{"compound": "(1 0 0)-oriented Ca2AsH surface", "space_group": "P4/nmm, no. 129", "system": "film thickness 8.7 Å", "method": "HSE03", "calculated smallest direct gap [eV]": 1.947}
{"compound": "Ga6NP2As3", "space_group": "C2", "system": "neutral As vacancy (site 3 of 3), 36-atom cell", "method": "DFT-PBEsol", "calculated gap between filled and empty levels [eV]": 0.000}
{"compound": "SrCaNi4F12", "space_group": "C2/m, no. 12", "method": "r2SCAN+rVV10", "calculated band gap [eV]": 3.3}
{"compound": "Sr2CaO3", "space_group": "P-3m1", "system": "Rb substituting for Sr, 1 in 8", "method": "DFT-PBEsol", "substitution energy [eV]": 4.9}